Simulation summary

r²SCAN+D3(BJ) predicts that a neutral P interstitial in AlIn6P5Sb2 (P1, no. 1) (28-atom cell, from the pure elements) (remark: doubtful) has a formation energy of 2.25 eV.
rVV10 predicts that the neutral H interstitial in Sr2TeBr2 (R-3m, no. 166) (35-atom cell, from the pure elements) has a formation energy of 1.68 eV.
r²SCAN+rVV10 predicts that a neutral Pt vacancy (next to 6 Se) in Pt3Se4 (R-3m) (28-atom cell, Se-rich) has a formation energy of 2.68 eV.
r2SCAN gives the neutral Ar interstitial in In7MgSr2 (P-4m2, no. 115) (30-atom cell, from the pure elements) a formation energy of 3.09 eV.
r2SCAN predicts that a neutral Zn antisite on the Sc site in ZnCuScMg (F-43m, no. 216) (32-atom cell, from the pure elements) has a formation energy of 1.70 eV.
PBEsol gives a neutral vacancy on the La sublattice in NiLaO3 (Imma, no. 74) (40-atom cell, from the pure elements) (remark: doubtful) a formation energy of 10.09 eV.
r2SCAN predicts that a neutral vacancy on the Tl sublattice in Tl2ThLi2S4 (C2/m, no. 12) (36-atom cell, from the pure elements) has a formation energy of 2.02 eV.
HSE06 gives a neutral vacancy on the Sc sublattice (next to 2 Sc, 2 Si and 10 Zn) in Zn3Sc2Si (Fmmm, no. 69) (36-atom cell, from the pure elements) (remark: doubtful: it includes the strain energy of another functional's geometry) a formation energy of 2.67 eV.